[HISS] a-In-Ga-Mg-O (In:Ga:Mg = 1:1:1) containing an H_i defect (remark: a learned potential made the glass; not checked against measurements): σ over sites of the lowest single-hop barrier, proton hopping to another O, charge +1 = 0.32 eV
[r2SCAN with HSE06 band edges] cubic SrTiO3, point defect Be(Ti), with the pure elements as reservoirs (remark: not checked against measurements): formation energy with the Fermi level at midgap = 5.71 eV, most stable charge state with the Fermi level at midgap = -2 e
[DFT (r2SCAN)] amorphous In-Ga-Zn oxide (In:Ga:Zn = 2:1:2), Zn atom (bonded to 4 O; 2.82 Å from the defect) at interstitial H (charge -1; as H on metal; nearest metals In at 1.8 Å, Zn at 1.9 Å, Ga at 2.7 Å, Zn at 2.8 Å and In at 3.6 Å) (remark: such values missed their lab check; a learned potential made the glass; usually not the lowest form at this charge; includes a lasting rearrangement of the glass; the sign means little, as η is near 1): nuclear quadrupole coupling constant C_Q of ⁶⁷Zn = 21.6 MHz, asymmetry parameter η of the electric field gradient tensor = 0.91
[hybrid DFT (HSE06)] monoclinic HfO2, Sr(Hf)-C(O), charge -1, spin 1/2, on the O site with 3 Hf at a mean 2.08 Å, about C1 symmetry, nucleus: Sr with 6 O at 2.27 to 2.48 Å, part of the defect, 2.86 Å from the atom with the most spin (remark: the isotropic part lacks core polarization): strontium-87 hyperfine tensor eigenvalue closest to zero = 1.31 MHz, ⁸⁷Sr principal hyperfine coupling constant of intermediate magnitude = 1.85 MHz, strontium-87 hyperfine tensor eigenvalue with the largest absolute value = 2.38 MHz